Calculated properties

[r2SCAN] Ba4Re6O19 (space group I23): heat of formation = -2.22 eV atom⁻¹
[r2SCAN] iron nickel hydride (Fe2NiH) (space group #164): heat of formation = 0.04 eV atom⁻¹
[r2SCAN] KNaTaWO6 (space group #100): bulk elastic modulus = 197 GPa
[r2SCAN] CaCu2Ga8 (space group I4/mmm), (105) surface: work function Φ = 4.30 eV
[HSE06] DyBi2O4Cl (space group #123): heat of formation = -2.06 eV atom⁻¹
[r2SCAN] copper aluminum silicide (Cu8Al2Si) (space group #12), (010) face: specific surface energy = 1.63 J m⁻²
[r2SCAN+rVV10] ordered TlI0.5Cl0.5 (space group #119): heat of formation = -0.94 eV atom⁻¹
[r2SCAN] K2LaS2 (space group P-3m1): heat of formation = -1.73 eV atom⁻¹
[r2SCAN] CdIn2GeN4 (space group Pc): a-axis lattice thermal conductivity at 300 K (r2SCAN, phonon BTE) = 28.00 W/(m·K), phonon thermal conductivity along b at 300 K from r²SCAN Boltzmann transport calculations = 26.57 W/(m·K), lattice thermal conductivity along [001] at 300 K obtained by solving the BTE with r2SCAN force constants = 32.79 W/(m·K), MFP below which phonons contribute 50% of κ_lat at 300 K (r²SCAN, BTE) = 259.2 nm, average lattice thermal conductivity κ_L at 300 K without isotope scattering (Boltzmann transport equation, r2SCAN) = 30.32 W/(m·K), four-phonon contribution to the total scattering rate of heat-carrying phonons at 300 K (BTE, r2SCAN) = 5.0 %
[r2SCAN] NdNiGe2 (space group Cmcm), (131) surface, no spin: specific surface energy = 1.14 J m⁻²
[r2SCAN+rVV10] Y2S3 (yttrium(III) sulfide) (space group #70): crystal density = 3.54 g/cm^3, signed distance to the hull of all other phases (positive above) = 28 meV/atom, cohesive energy = 5.98 eV atom⁻¹; vs lab value: Y2S3 (P21/m): cohesive energy 5.91 eV per atom (heats of formation); Y2S3 (monoclinic, P21/m): density 3.87 g/cm³ (theoretical density)
[the Boltzmann equation for a metal (on r2SCAN's electron-phonon coupling, with PBEsol's spin-orbit correction)] TaAlSi (space group Fdd2), spin-orbit: if heavy: ρ_ph(300 K) = 19.28 micro-ohm cm, minimum over directions of the phonon-limited resistivity ρ at 300 K (r2SCAN, with SOC correction if any) = 18.59 micro-ohm cm, r2SCAN electrical resistivity anisotropy ratio (max/min, including any SOC correction) = 1.11, electron λ_mfp (300 K, r2SCAN, any SOC correction applied) = 10.0 nm, r2SCAN Drude scattering time τ of electrons at 300 K, including any SOC correction = 13.2 fs, 300 K resistivity of 8-nm-wide square nanowires from r2SCAN, corrected for spin-orbit interaction where applicable = 36.0 micro-ohm cm
[r2SCAN] yttrium niobium boride (YNbB4) (space group #191), (0001) face: specific surface energy = 2.75 J m⁻²
[r2SCAN] V2Mo6MnFe (space group R3m): site magnetic moment (max.) = 2.91 μ_B, net magnetization = 0.20 T, absolute value of the spin polarization at E_F = 3 %
[r2SCAN] manganese iron germanide (MnFe6Ge2) (space group #164), (01-12) face: specific surface energy = 1.97 J m⁻²
[r2SCAN+U] FeSbO4 (iron(III) antimonate) (space group #60): volume per atom = 11.1 Å^3/atom
[r2SCAN+rVV10] Ag2CdBi intermetallic (space group #25): volume per atom = 21.9 Å^3/atom
[HSE06] AgScSe2 (space group R-3m): calculated electronic band gap = 1.93 eV
[r2SCAN+D4] BiAsO3 (space group #33) (remark: without LO-TO splitting): highest-frequency Γ mode without LO–TO splitting = 739 cm^-1
[r2SCAN+U] lead molybdenum oxide (Pb2MoO4) (space group #14): crystal density = 7.90 g/cm^3, signed distance to the hull of all other phases (positive above) = 2 meV/atom
[r2SCAN] titanium niobium vanadium oxide (TiNbVO6) (space group #7): lowest optical phonon frequency ω_opt(Γ) = 63 cm^-1
[r2SCAN+DMFT at 600 K with no U on the anions, paramagnetic, at long wavelengths] trirutile Ta2VO6, double counting: following, bands: r2scan, kelvin: 600, wavelength: 633: long-wavelength refractive index from DMFT = 2.30
[r2SCAN] calcium scandium nitride (Ca2Sc3N4) (space group #166): crystal density = 3.41 g/cm^3, cohesive energy = 5.61 eV atom⁻¹, D(E_F) = 0.069 per eV per atom
[r2SCAN, from the Fermi surface] NbS2 (space group R-3m): ⟨ω_p⟩ = 4.34 eV